DFT results

Crystal & Symmetry & Case & Theory & Result & lab value \\
\hline
NiAs-type MnSb & - & (202̄1) slab & r²SCAN & surface formation energy 0.81 J m⁻² & - \\
alpha-LiAlH₄ & - & - & r²SCAN & crystallographic density Dx 0.94 g/cc; ΔE vs. competing phases 28 meV per atom; cohesive energy 2.62 eV atom⁻¹ & density = 917 kg/m³, or 0.917 g/cm³ (298 K), cohesive energy = 1472.7 kJ/mol (standard enthalpy of atomisation at 298 K) \\
P₄S₁₀ & P1̄, No. 2 & - & DD-r²SCANH & energy by which the lowest direct gap exceeds the band gap with the DD-r2SCANH functional 0.02 eV & - \\
xanthiosite (Ni₃(AsO₄)₂) & P2₁/c, No. 14 & - & r²SCAN+U & net magnetization 0.00 μB per atom & - \\